First-principles data

Within r²SCANh, NaYbP2S6 (P-1, triclinic) is found to have a lattice constant a of 6.913 Å, a lattice constant b of 7.082 Å, a lattice constant c of 9.155 Å, a cell angle α of 86.96 degrees, a cell angle β of 88.13 degrees and a cell angle γ of 88.12 degrees. CeMoO4Cl (Pc, monoclinic) was studied in LDA, where its net moment equals 0.08 μB/atom.